| compound | case | functional | remark | result |
|---|---|---|---|---|
| amorphous HfO2 surface with an OH density of 6.7 nm⁻² | HfCl4 adsorbed on a full inhibitor layer of acetylacetone (enol) (bound by Hacac + OH* → C5H7O2* + H2O; 3.3 per nm²), 1.19 nm² periodic slab model | r2SCAN+rVV10 | not checked against measurements; one patch of a glass that a learned potential made; the adsorbed precursor has a lower state, perhaps behind a barrier | molecular E_ads, negative for exothermic adsorption -0.60 eV |
| SiPh(OMe)3 adsorbed on amorphous SiO2 with 2.1 OSiMe3 and 2.1 OH per nm² | adsorbed without dissociation, 0.69/nm² | r2SCAN+rVV10 | distant slab atoms move, so it may depend on the cell's size; one small patch, and a learned potential made the glass; the surface is metastable, as it has a lower form | net QTAIM charge of the adsorbate 0.03 e; VL shift upon adsorption -0.35 eV |
| beta-Si3N4 | V_N–Ge_Si pair, charge -2, spin 1/2, on the N site with 3 Si at a mean 1.74 Å, about Cs symmetry, nucleus: N with 3 Si at 1.71 to 1.78 Å, 3.78 Å from the atom with the most spin, mean of 2 alike | hybrid DFT (HSE06) | - | PAW-sphere p spin population of the atom 0.018 electrons |
| bare copper(111) | tricarbonyl(trimethylenemethane)ruthenium adsorbed on a full inhibitor layer of acetylacetone (enol) (bound by Hacac → C5H7O2* + ½ H2; 2.7 per nm²), less one molecule per cell,, 1.48 nm² periodic slab model | transition-state theory on optB88-vdW//r2SCAN+rVV10 | not checked against measurements; the inhibitors move aside, over an unknown barrier; with estimated vibrations | Arrhenius activation energy E_a,des for desorption of the intact molecule, T = 250 °C 0.61 eV; 150 °C rate constant for desorption as the intact molecule, as log10(k/s⁻¹) 10.3; 250 °C rate constant for desorption as the intact molecule, as log10(k/s⁻¹) 11.7; 350 °C rate constant for desorption as the intact molecule, as log10(k/s⁻¹) 12.6 |
| amorphous phase of InGaZnO4 (3 K/ps quench) | In atom (bonded to 5 O; to 6 O without the defect; 2.61 Å from the defect) at an O vacancy holding one H (charge +1; as H on metal; the missing O was bonded to 1 In, 1 Ga and 2 Zn; nearest metals Ga at 1.9 Å, Zn at 2.1 Å, Zn at 2.5 Å, In at 2.6 Å and Ga at 3.5 Å) | DFT (r2SCAN) | not checked against measurements; a learned potential made the glass; without the cell's charged background, about 0.2 eV higher per unit of positive charge; with the core hole its sign may differ | In 1s BE shift (initial state only) vs. mean In BE of the defect-free film 0.86 eV; ΔE_B(In 1s, initial state) with respect to the same site in the defect-free cell 0.31 eV |
| tetragonal (P42/nmc) phase of ZrO2 doped with In on 12.5% of cation sites, with 3.12% of the O sites vacant for charge compensation | 0 GPa, Zr28In4O62 quasirandom supercell, single configuration | DFT (LDA) | not checked against measurements | ε_∞ (mean) 5.49 |
| aqueous cleavage of the Si-O bond of Si(CH3)-O at a corner of the cage Si4O6, whose other corners bear H (a cluster model of a low-k organosilicate) by water | neat H₂O, direct path not via an adduct, 3 added explicit H₂O | r2SCAN-D4/SMD//B3LYP-D4 | this method missed its lab check; the change with temperature is unreliable | log₁₀(k_TST/s⁻¹) per bond (pure H₂O, 80 °C) 1.0; log₁₀(k_TST/s⁻¹) per bond (pure H₂O, 160 °C) 1.5 |
| 4H-SiC(0001) with 1 ML of OH atop Si, after OH-to-F exchange at 12.2 sites per nm² | removal of one surface atom as SiF(g), in-plane supercell area: 0.98 nm2 | r2SCAN+rVV10 | not checked against measurements; a rebuilt layer, which a real surface needn't reach; an upper bound; on the hexagonally stacked one of this polytype's two terraces; the starting surface has a lower form | energy cost of removal at the easiest site found, with any ligands abstracted from the surface 9.62 eV |
| dissociation of adsorbed SiClN(CH3)2 into adsorbed SiN(CH3)2 and Cl on the Co/Si-terminated CoSi(100) surface | - | r2SCAN+rVV10//rev-vdW-DF2 | not checked against measurements; the slab's lower magnetic state isn't used | reaction energy at infinite separation of the adsorbed species 0.52 eV |
| (111) surface of silicon with one H atop every top-layer Si atom | etch step (*Si)SiBr3 → *SiBr + SiBr2(g) (SiBr2 leaving), in-plane supercell area: 1.15 nm2 | r2SCAN+rVV10 | - | ΔE_ZPE for the activation barrier -0.04 eV; zero-point energy correction to the reaction energy, products separated -0.05 eV |
| HfSiO4 glass | reaction Hf-O + HCl → Hf-Cl + H-O of one molecule with one Hf-O bond, at one 2 Å bond selected for a low transition-state energy, attacked Hf coordinated by 6 O, leaving O by 1 Si and 1 Hf, Hf–O–Si angle 164° | r2SCAN on r2SCAN+rVV10 geometries | the same calculation in r2SCAN+rVV10 missed its lab check on reaction energies; a learned potential made the glass; other bonds change too; the search is unsure in glasses with a metal; the molecule falls apart with no barrier; the attacked bond doesn't fully break | overall reaction energy from the free gas molecule and guest-free glass to the product (negative if downhill) -0.65 eV |
| one Pd atom adsorbed on free-standing monolayer h-BN perforated by a six-atom (one-ring) hole | landing site, 66 atoms in the sheet supercell | r2SCAN+rVV10 | - | highest occupied level relative to vacuum on the atom side -5.19 eV; LUMO energy referenced to vacuum at the atom-bearing face -2.87 eV |
| a 5-layer stack of MoS2 in AbA CaC AcA CbC BcB stacking | sites lettered from the bottom, anions in capitals | optB86b-vdW | not checked against measurements | valence band maximum with respect to the top-surface vacuum level -5.545 eV; conduction band minimum relative to the top vacuum level -4.573 eV |
| bare molybdenum(110) | reaction C5H9O* → C4H9* + CO* at a full inhibitor layer of pivalic acid (bound by tBuCOOH → C5H9O* + O* + ½ H2; 2.6 per nm²), 1.54 nm² periodic slab model | transition-state theory on optB88-vdW//r2SCAN+rVV10 | r2SCAN+rVV10 missed its lab check on layers' densities and losses; faster ways of decomposing weren't searched; the product can fall back, so it assumes a further step that takes 1 s; the products may lie far above their lowest places | common logarithm of the net per-site reaction rate in s⁻¹ at 150 °C, competition from other reactions ignored -19.3; common logarithm of the net per-site reaction rate in s⁻¹ at 250 °C, competition from other reactions ignored -15.6; common logarithm of the net per-site reaction rate in s⁻¹ at 350 °C, competition from other reactions ignored -13.1; common logarithm of the net per-site reaction rate in s⁻¹ at 450 °C, competition from other reactions ignored -11.3 |
| bare Ru(0001) | reaction AlMe3 → C3H8Al* + H* (by C-H scission; AlMe3 = trimethylaluminium) at a full inhibitor layer of (dimethylamino)trimethylsilane (bound by SiMe3(NMe2) → SiC5H14N* + ½ H2; 1.9 per nm²), 1.57 nm² cell | optB88-vdW//r2SCAN+rVV10 | not checked against measurements; the inhibitors move aside, over an unknown barrier | energy of the adsorbed products relative to the separated reactants -1.56 eV |
| Rh adatom on a free-standing 1H-WS2 monolayer with a nearest-neighbour S divacancy in the top layer | - | RPBE on r2SCAN+rVV10 geometries | the same calculation in r2SCAN+rVV10 missed its lab check | binding energy at the global-minimum site with respect to the free atom, positive if bound 4.15 eV; transition-state energy for penetration relative to the free atom 0.07 eV; ΔE at the most stable site, relative to an adatom on the defect-free sheet -2.10 eV; energy at the through-sheet saddle point with respect to an adatom on the defect-free sheet 2.12 eV |